With MACE-MPA-0 (machine-learned potential), we obtain for Ga4PAs3 (R3m) a heat of formation of -0.37 eV/atom. Calculations on In2PBi (R3m) with GGA-PBE yield a heat of formation of -0.02 eV/atom. Calculations on C1 Ge1 Si1 Ta1 (R3m, rhombohedral) with LAK (remark: doubtful: it includes the strain energy of another functional's geometry) yield a heat of formation of 0.34 eV/atom. With SCAN, we obtain for Ba1 Hf2 O6 Sr1 (P4/mmm, tetragonal) (remark: doubtful: it includes the strain energy of another functional's geometry) a heat of formation of -3.74 eV/atom. With LDA, we obtain for Ge1 Se1 Sn1 Te1 (P-6m2, hexagonal) (remark: doubtful: it includes the strain energy of another functional's geometry) a heat of formation of -0.07 eV/atom. Calculations on Ni2 Ru1 Si6 (P-3m1, trigonal) with r²SCAN yield a heat of formation of -0.35 eV/atom. With LDA, we obtain for C4 Si3 Ta1 (P3m1, trigonal) (remark: doubtful: it includes the strain energy of another functional's geometry) a heat of formation of -0.10 eV/atom. With PBE+D3(BJ), we obtain for Be4TeS7 (F-43m) a heat of formation of -0.50 eV/atom.